DFT results

Crystal, Space group, System, Method, Remark, Result
In2B3N3Se3, "P2, No. 3", -, HSE06, -, calculated bandgap energy 2.19 eV
Eu3PtCl3, I4132, (100) surface, RPBE, relaxed again to a volume 14% larger than its try's, carbon adsorption energy calculated with the RPBE functional 2.81 eV
ZrVSi, "I4/mmm, No. 139", -, r²SCAN, -, magnetization M 0.00 μB per atom
ordered LiIn0.5Ga0.5SiTeSe3, "P1, No. 1", -, r²SCAN+rVV10, -, B0 29 GPa